r2SCAN+rVV10 predicts that H-terminated Si<sub>0.5</sub>Ge<sub>0.5</sub>(100)-(2×1) (one H per dimer atom) after adsorption of 6.5 O atoms/nm² (A = 1.23 nm² per surface cell) (remark: a rebuilt layer, which a real surface needn't reach; from a provisional projection; one random arrangement of the alloy) has an average per-bond O–Si ICOHP of introduced oxygen (coordinated by 2 Si, at least one exceeding its height by more than 0.6 Å) of -8.49 eV and an ICOBI_avg(O–Si) for introduced O bound to 2 Si (the highest of them more than 0.6 Å above that O) of 0.76.